| compound | symmetry | observed | functional | result |
|---|---|---|---|---|
| RuBi$_2$ | Pnnm, No. 58 | - | r2SCAN+rVV10 | density 12.11 g/cm3; decomposition energy (negative if stable) 64 meV/atom; energy of cohesion 3.87 eV/atom; D(E$_F$) 0.07 per eV per atom |
| arsenolite (As4O6) | Fd-3m | band gap = 4.0 eV (senarmontite type) | evGW0 | calculated band-gap energy 6.87 eV |
| ZrNbGa$_4$ | Pmc2$_1$, No. 26 | - | DFT-r2SCAN | rigidity modulus 81 GPa; Young's modulus of elasticity 200 GPa |
| langasite-type Ca$_3$Al$_3$TaSi$_2$O$_{14}$ | - | - | DFT-HSE06 | calculated band-gap energy 6.46 eV |
| Rb2PbTi2O6 | I4/mmm | - | DFT-r2SCAN | rigidity modulus 34 GPa; Young's modulus of elasticity 90 GPa |
| NaZr4Al3C5Bi2 | P-6m2 | - | DFT-r2SCAN | area-weighted mean surface energy from the Wulff construction 0.64 J m-2; Wulff area ratio A$_{hkl}$/A$_{total}$ for the dominant form 70 %; particle flatness (Wulff model) 4.32; Wulff shape elongation 1; Wulff shape sphericity Ψ 0.64; E$_{form}$ (5 nm NP) -0.486 eV/atom |
| Mn$_3$CoAs$_4$ (10$\bar{1}$2) surface | P$\bar{3}$m1, No. 164 | - | DFT-r2SCAN | WF 4.40 eV |
| Fe7Au | P4/mmm | - | DFT-r2SCAN | formation energy per atom 0.03 eV/atom |